DFT results

the fourth intermediate in the aqueous cleavage of the Si-N bond of Si(NH2)2F-NHSiH3 (a cluster model of silicon nitride) by NH2OH (by its O), 3 further explicit waters, etchant at 1 mol/L, associative path; at this point: adduct by ωB97M-V/SMD//B3LYP-D4 → Si-N Wiberg bond order (bond to the leaving group) 0.79, intrinsic atomic orbital (IAO) charge on the Si center 1.83 e, charge of the departing N atom in the intrinsic atomic orbital basis -1.19 e, WBI(Si–O, new bond) 0.79
the second intermediate in the aqueous cleavage of the Si-N bond of Si(NH2)(OH)2-NH2 (a cluster model of silicon nitride) by water (helped by H3PO4), 3 further explicit waters, etchant at 1 mol/L, associative path; at this point: adduct by ωB97M-V/SMD//B3LYP-D4 → Si-N Wiberg bond order (bond to the leaving group) 0.41, intrinsic atomic orbital (IAO) charge on the Si center 1.82 e, charge of the departing N atom in the intrinsic atomic orbital basis -0.77 e